crystal  case  functional  remark  In 3d core-level shift (CLS) from the mean In binding energy in the pristine film [eV]
amorphous phase of In-Ga-Zn-O with 1:1:2 cation stoichiometry  In atom (neighbours O at 2.08, 2.12, 2.17 and 2.42 Å; H at 1.73 Å; nearest metal Zn at 3.05 Å; 1.73 Å from the defect) at an O vacancy holding two H (charge 0; as two H on metals; the missing O was bonded to 3 In and 1 Zn; nearest metals In at 2.1 Å, Zn at 2.3 Å, In at 2.5 Å, In at 2.6 Å and Zn at 3.4 Å)  LAK ΔSCF on r2SCAN geometries  not checked against measurements; a learned potential made the glass; includes a lasting rearrangement of the glass  0.31
amorphous form of InGaZnO4  In atom (neighbours O at 2.08, 2.14, 2.18, 2.19 and 2.27 Å; H at 1.90 Å; nearest metal Ga at 2.98 Å; 1.9 Å from the defect) at an O vacancy holding two H (charge 0; as two H on metals; the missing O was bonded to 3 In and 1 Zn; nearest metals In at 1.8 Å, Zn at 2.0 Å, In at 2.2 Å, In at 2.6 Å and Ga at 3.5 Å)  r2SCAN ΔSCF  not checked against measurements; a learned potential made the glass; includes a lasting rearrangement of the glass  -0.14
amorphous In-Ga-Zn oxide (In:Ga:Zn = 4:2:3)  In atom (neighbours O at 2.16, 2.17, 2.20, 2.25 and 2.26 Å; H at 1.86 Å; nearest metal In at 3.16 Å; 1.86 Å from the defect) at interstitial H (charge -1; as H on metal; nearest metals In at 1.9 Å, In at 2.1 Å, In at 3.0 Å, Zn at 3.3 Å and Ga at 3.6 Å)  HSE06 ΔSCF on r2SCAN geometries  not checked against measurements; a learned potential made the glass; usually not the lowest form at this charge; without the cell's charged background, about 0.2 eV higher per unit of positive charge  -0.46
amorphous phase of In-Ga-Zn-O with 3:1:2 cation stoichiometry  In atom (with a share of the trapped electrons; neighbours O at 2.22, 2.30, 2.31 and 2.42 Å; nearest metal Ga at 2.57 Å; 2.07 Å from the defect) at an O vacancy holding one H (charge -1; as H on metal; the missing O was bonded to 2 In, 1 Ga and 1 Zn; nearest metals Ga at 1.9 Å, Zn at 1.9 Å, In at 2.1 Å, In at 2.3 Å and In at 3.7 Å)  LAK ΔSCF on r2SCAN geometries  not checked against measurements; a learned potential made the glass; metals trap two of the electrons, and in HSE06 such forms are almost never as stable as charge +1; without the cell's charged background, about 0.2 eV higher per unit of positive charge  0.19